Calculated properties

Li₂CuTeS₃I (space group Cm, #8) ((010)-plane biaxial strain: +2%, cell clamped out of plane) was studied in GLLB-SC, where its direction-averaged hole mass m_h (harmonic mean) equals 0.770 m₀. A free-standing 2D crystal of Sb₄Se₃Te₃ was studied in PBEsol, where its direction-averaged hole mass m_h (harmonic mean) equals 0.439 m₀. Al₃BN₄ (space group P-43m, #215) (+2.4% (001) biaxial strain) was studied in r2SCAN, where its direction-averaged hole mass m_h (harmonic mean) equals 0.775 m₀, its E_strain equals 11.82 meV per atom and its mean in-plane stress σ_∥ (positive = tensile) equals 8.350 GPa. KAlF₄ (potassium tetrafluoroaluminate) (space group I-4m2, #119) was studied in PBE, where its direction-averaged hole mass m_h (harmonic mean) equals 4.200 m₀, its modulus of rigidity (Hill average) equals 4.55 GPa, its modulus of elasticity (Hill average) equals 12.57 GPa, its elastic stiffness constant C11 equals 30.95 GPa and its elastic stiffness constant C12 equals 22.26 GPa. Mo₂S₃Se (space group Pmm2, #25) ((010)-plane biaxial strain: +3.6%, cell clamped out of plane) was studied in GFN1-xTB (tight binding) (remark: doubtful: it relaxed to a cell whose proportions differ from the given one's by over 8%), where its direction-averaged hole mass m_h (harmonic mean) equals 1.356 m₀, its E_strain equals 25.52 meV per atom and its mean in-plane stress σ_∥ (positive = tensile) equals 5.746 GPa. Sr₂HfGeO₆ (space group Fm-3m, #225) was studied in PBEsol (remark: doubtful), where its direction-averaged hole mass m_h (harmonic mean) equals 1.155 m₀. Within r²SCAN+D3(BJ), Cd₂I₃Cl (space group R-3m, #166) ((0001)-plane biaxial strain: +1.6%, cell clamped out of plane) (remark: doubtful) is found to have a direction-averaged hole mass m_h (harmonic mean) of 0.721 m₀. Within PBE, a free-standing 2D crystal of HfS₂ (hafnium disulfide) (+2.25% equibiaxial in-plane strain) is found to have a direction-averaged hole mass m_h (harmonic mean) of 0.269 m₀, an E_strain of 10.70 meV per atom and an average in-plane stress (tensile positive) of 1.963 N/m. NaLa₂FeO₆ (space group R-3, #148) (-1% (11-20) biaxial strain) was studied in PBEsol (remark: doubtful), where its direction-averaged hole mass m_h (harmonic mean) equals 1.204 m₀. Mg₂Zn₃O₅ (space group Imm2, #44) was studied in PBEsol, where its direction-averaged hole mass m_h (harmonic mean) equals 1.208 m₀, its modulus of rigidity (Hill average) equals 41.54 GPa, its modulus of elasticity (Hill average) equals 113.0 GPa, its ν (Hill average) equals 0.360 and its longitudinal sound velocity v_l (polycrystalline) equals 6.470 km s⁻¹. Within PBEsol, Cs4SnGeBr12 (space group R-3m) (remark: doubtful) is found to have a direction-averaged hole mass m_h (harmonic mean) of 1.240 m₀. Within PBE, a sheet of Hf2TiS5Se is found to have a direction-averaged hole mass m_h (harmonic mean) of 0.220 m₀. Within PBEsol, a free-standing 2D crystal of HfSe₂ (hafnium diselenide) is found to have a direction-averaged hole mass m_h (harmonic mean) of 0.174 m₀. InGa₄AlAs₆ (space group P3m1, #156) (under uniaxial strain of -1.5% in the [0001] direction, other dimensions fixed) was studied in PBEsol (remark: doubtful: the gap is so narrow that the bands may be inverted), where its direction-averaged hole mass m_h (harmonic mean) equals 0.111 m₀. Within mBJ, LaAlTa₂S₈ (space group C2, #5) (remark: doubtful) is found to have a direction-averaged hole mass m_h (harmonic mean) of 0.702 m₀. Within LDA, Pb2ZnCl6 (space group I4/mmm) is found to have a direction-averaged hole mass m_h (harmonic mean) of 0.613 m₀. Within r2SCAN, HfGe2SiO8 (space group Pm) (on the lattice of HfSn2SiO8) is found to have a direction-averaged hole mass m_h (harmonic mean) of 1.771 m₀. Within LDA, HfSnGe₂O₈ (space group Cmm2, #35) is found to have a direction-averaged hole mass m_h (harmonic mean) of 1.640 m₀. Within GLLB-SC, SrAl2TiO6 (space group R32) (at 1.5 GPa) is found to have a direction-averaged hole mass m_h (harmonic mean) of 1.472 m₀. LiBiV₄O₁₂ (space group P-1, #2) (under 7.5 GPa pressure) was studied in PBEsol, where its direction-averaged hole mass m_h (harmonic mean) equals 0.809 m₀. CdZnTe₂ (space group P3m1, #156) was studied in PBE, where its direction-averaged hole mass m_h (harmonic mean) equals 0.174 m₀. Na₃LiZn₂S₄ (space group Imm2, #44) was studied in PBE (remark: doubtful), where its direction-averaged hole mass m_h (harmonic mean) equals 1.177 m₀. In₂Al₂P₃As (space group R3m, #160) ((0001)-plane biaxial strain: -3.6%, cell clamped out of plane) was studied in PBE, where its direction-averaged hole mass m_h (harmonic mean) equals 0.247 m₀, its E_strain equals 34.99 meV per atom and its mean in-plane stress σ_∥ (positive = tensile) equals -6.910 GPa. Within PBE, BaSi₆N₈ (space group Imm2, #44) (+0.5% (100) biaxial strain) is found to have a direction-averaged hole mass m_h (harmonic mean) of 1.704 m₀, an E_strain of 0.618 meV per atom and a mean in-plane stress σ_∥ (positive = tensile) of 1.749 GPa.